Calculated properties

Task: estimate the r2SCAN+rVV10 result for an F atom (in ClF, which has no bond to the surface; bonded to Cl) of reacted ClF3 (split into ClF (with no bond to the surface), CH3F (with CH3 from the slab, with no bond to the surface) and F (on Si)) on α-cristobalite-type SiO₂(101) with 4.9 CH₃/nm² attached to surface silicon atoms (coverage 0.61 per nm²) (remark: other products may be lower).
Answer: bond length F-Cl 1.64 Å and height above the adsorbate-free surface's top heavy atom 2.0 Å

Task: estimate the r2SCAN+rVV10 result for an F atom (in ClF, which has no bond to the surface; bonded to Cl; accepting an H bond from O) of reacted ClF3 (split into ClF (with no bond to the surface) and 2 × F (on Hf)) on amorphous HfO2 with 6.7 OH per nm² (coverage 0.84 per nm²) (remark: one small patch, and a learned potential made the glass; other products may be lower).
Answer: bond length F-Cl 1.70 Å, hydrogen-bond length from H to its acceptor (accepted from O) 2.18 Å and height above the adsorbate-free surface's top heavy atom -0.1 Å

Task: estimate the r2SCAN+rVV10 result for an F atom (in a molecule with no bond to the surface; bonded to Cl; 2.0 Å above the adsorbate-free surface's top heavy atom) of intact adsorbed ClF3 on bare amorphous InGaZnO4 (coverage 0.86 per nm²) (remark: one small patch, and a learned potential made the glass; partly dissociated, with a bond stretched by over 18%; at best metastable, as a reacted form is lower).
Answer: bond length F-Cl 1.68 Å